DFT results

| Compound | Space group | Theory | G-modulus [GPa] | Young's modulus E [GPa] | experiment |
|---|---|---|---|---|---|
| SrO (strontium monoxide) | P6₃/mmc, #194 | r2SCAN meta-GGA | 54 | 136 | SrO (Fm-3m): shear modulus 58.7 GPa (300 K, Hill average of single-crystal elastic constants), Young's modulus 146.9 GPa (240 K, Hill average of single-crystal elastic constants) |
| PtTi₁₅O₃₂ | Fmmm, #69 | r2SCAN meta-GGA | 115 | 297 | - |